Calculated properties

## monoclinic Ga$_{2}$O$_{3}$, Mo substituting for Ga, 6-coordinate Ga site, mean Ga–O bond length 2.00 Å, spin-only moments 2 μB (charge +1) and 3 μB (charge 0)
HISS results
remark: such values missed their lab check
vertical emission energy if radiative (electron capture at charge +1): 0.72 eV
vertical photoionization energy (electron release from charge 0): 2.88 eV